{"formula": "aqueous cleavage of the Hf-N bond of Hf(NH2)3-NHHf(NH2)3 (a cluster model of a nitrogen-rich nitride of Hf) by HF2⁻", "case": "3 extra explicit H2O, [etchant] = 1 M, incoming ligand coordinates to the metal first", "xc": "ωB97M-V/C-PCM//B3LYP-D4", "remark": "this method missed its lab check; the change with temperature is unreliable; the metal has fewer neighbors than in many solids, so may react far more easily than its film; the metal may hold too few waters; ωB97M-V's barriers on metals are below measured ones; forms with a further bridge, which can be much lower, were left out", "log₁₀(k_TST/s⁻¹) per bond (80 °C, [etchant] = 1 M)": 2.8}
{"formula": "rupture of the silicon–silicon bond in a Si(SiH₃)F₂-SiH₃ cluster representing silicon by HF together with H₃O⁺ in aqueous medium", "case": "3 extra explicit H2O, [preassociated etchant] = 1 M, associative mechanism", "xc": "r²SCAN-D4/SMD//B3LYP-D4", "remark": "this method missed its lab check; the change with temperature is unreliable", "log10 of the Eyring rate constant per bond (s⁻¹) at 80 °C and 1 M preassociated etchant": -4.5}